{"compound": "hydroxylated monoclinic HfO2 (001) facet with 7.6 μ-OH groups per nm²", "system": "surface O atom (bonded to Hf, and to Hf of the adsorbate; 0.7 Å above the adsorbate-free surface's top heavy atom) beside the adsorbed product of the step O-H* + (O)2HfCl2* → (O)3HfCl* + HCl (earlier: HfCl4 binds at O-H and loses Cl as HCl, then the grafted group loses Cl as HCl to another O-H), θ = 0.95 nm⁻²", "method": "r2SCAN ΔSCF on r2SCAN+rVV10 geometries", "remark": "its lab check passed, but had no case like this; the product may have lower forms", "core-level O 1s binding energy (from the vacuum level of the adsorbate-free surface, calibrated to one measured line) [eV]": 534.42, "core-level O 1s binding-energy shift (relative to the substrate's own line) [eV]": -0.88, "initial-state part of the O 1s shift (relative to the substrate's own line) [eV]": -0.98, "final-state (screening) part of the O 1s shift (relative to the substrate's own line) [eV]": 0.10}
{"compound": "low quartz (silica)", "system": "Sb_{Si} defect", "method": "r2SCAN with HSE06 band edges", "remark": "this method missed its lab check on levels", "classical barrier to nonradiative capture (hole capture at charge -1) [eV]": 1.17}
{"compound": "hydroxylated hexagonal La2O3(0001) (10.0 OH/nm²)", "system": "surface O atom (bonded to H and 3 La; donating an H bond to F; 0.2 Å below the adsorbate-free surface's top heavy atom) beside reacted ClF3 (split into ClF2 (on La) and F (on La)), θ = 0.83 nm⁻²", "method": "r2SCAN ΔSCF on r2SCAN+rVV10 geometries", "remark": "its lab check passed, but had no case like this; one of several forms of this termination; the surface is metastable, as it has a lower form; the substrate's O line converged slowly; other products may be lower", "initial-state part of the O 1s shift (relative to the substrate's own line) [eV]": 0.48}
{"compound": "C", "space_group": "Fd-3m", "system": "Mg on C's site next to a vacancy of C, net spin 1 μB at charge +1 and 0 μB at charge 0", "method": "r2SCAN meta-GGA", "remark": "the spin is unsure; may be a broken-symmetry spin state; such energies were too low in their lab check", "vertical emission energy if radiative (electron capture at charge +1) [eV]": 4.20, "vertical photoionization energy (hole release from charge +1) [eV]": 0.15}